Calculated properties

| Crystal | Space group | Theory | Remark | Result |
|---|---|---|---|---|
| trigonal silver nickel iron fluoride (AgNiFeF6) | P-31c, No. 163 | hybrid DFT (HSE06) | - | largest sphere-integrated Fe moment magnitude 4.12 Bohr magnetons; largest sphere-integrated Ni moment magnitude 1.76 Bohr magnetons |
| CaFeV(P2O7)2 | P1 | hybrid DFT (HSE06) | - | largest sphere-integrated Fe moment magnitude 4.07 Bohr magnetons; largest sphere-integrated V moment magnitude 1.54 Bohr magnetons |
| Cd(VO)2(PO4)2 | Fdd2 | hybrid DFT (HSE06) | - | largest sphere-integrated V moment magnitude 0.74 Bohr magnetons; largest sphere-integrated O moment magnitude 0.11 Bohr magnetons |
| trigonal thallium calcium cerium bromide (TlCaCeBr6) | P-31c, No. 163 | hybrid DFT (HSE06) | - | largest sphere-integrated Ce moment magnitude 0.99 Bohr magnetons |
| MgScVO4 | C2/m | hybrid DFT (HSE06) | - | largest sphere-integrated V moment magnitude 1.56 Bohr magnetons |
| tetragonal potassium cerium cobalt oxide (K2CeCoO4) | I-4, No. 82 | hybrid DFT (HSE06) | - | largest sphere-integrated Co moment magnitude 2.50 Bohr magnetons |
| Ca2MnAl2Si3O12(OH) | P21/m | hybrid DFT (HSE06) | - | largest sphere-integrated Mn moment magnitude 3.30 Bohr magnetons |
| orthorhombic potassium silver manganese bromide (K2AgMnBr5) | Cmc21, No. 36 | hybrid DFT (HSE06) | - | largest sphere-integrated Mn moment magnitude 4.49 Bohr magnetons |
| Fe2InO4 | C2/m | hybrid DFT (HSE06) | - | largest sphere-integrated Fe moment magnitude 3.90 Bohr magnetons; largest sphere-integrated O moment magnitude 0.21 Bohr magnetons |
| triclinic CuCoP2O7 | P1, No. 1 | hybrid DFT (HSE06) | - | largest sphere-integrated Co moment magnitude 2.58 Bohr magnetons; largest sphere-integrated Cu moment magnitude 0.80 Bohr magnetons |
| Ce3NdPm2N6 | C2/m | hybrid DFT (HSE06) | 4f moments left out | largest sphere-integrated Ce moment magnitude 0.77 Bohr magnetons |
| triclinic BaCr2(SeO3)4 | P-1, No. 2 | hybrid DFT (HSE06) | - | largest sphere-integrated Cr moment magnitude 2.46 Bohr magnetons |
| hexagonal rubidium osmium oxide (Rb2OsO3) | P63/m, No. 176 | hybrid DFT (HSE06) | - | largest sphere-integrated Os moment magnitude 0.73 Bohr magnetons; largest sphere-integrated O moment magnitude 0.18 Bohr magnetons |
| monoclinic gold vanadium iodide (AuVI6) | C2/m, No. 12 | hybrid DFT (HSE06) | - | largest sphere-integrated V moment magnitude 1.98 Bohr magnetons |
| Zn3Fe2Al4O12 | C2/m | hybrid DFT (HSE06) | - | largest sphere-integrated Fe moment magnitude 4.05 Bohr magnetons; largest sphere-integrated O moment magnitude 0.19 Bohr magnetons |
| trigonal BiCo(PO4)2 | P-3m1, No. 164 | hybrid DFT (HSE06) | - | largest sphere-integrated Co moment magnitude 3.18 Bohr magnetons |